Simulation summary

formula & method & remark & valence band step from the top layer to the bottom layer [eV] \\
\hline
1L-SnSb2Te4/1L-PtTe2 & r2SCAN+rVV10 with HSE06 band edges & this method failed a lab check: barrier for holes & 0.404 \\
1L-WSSe/1L-ZrS2 & r2SCAN+rVV10 with HSE06 band edges & this method failed a lab check: barrier for holes & -1.705 \\